Calculated properties

## Zr32N43 [C2/m]
r²SCAN results
shear elastic modulus: 109 GPa
Young modulus: 276 GPa